Q: What does r2SCAN+rVV10 give for the ligand transfer F* + AlCl(CH3)2 → Cl* + AlF(CH3)2, which hands Cl to a top La atom (originally bonded to 9 F; already with 2 Cl in place of as many F) on LaF3(0001) (1.33 nm² cell) (remark: the saddle may be that of another motion)?
A: The chlorine-lanthanum distance in the transition-state geometry, for the bond that forms is 2.98 angstrom, the aluminum-fluorine distance in the transition-state geometry, for the bond that forms is 1.69 angstrom, the r(Al-Cl) at the TS, bond broken is 3.50 angstrom, the r‡(F-La), shorter of two cleaved bonds is 2.47 angstrom, the F-La distance at the transition state, a bond that the reaction breaks, longer of two is 5.42 angstrom and the ν_imag of the transition state (lower bound) is 57 cm⁻¹.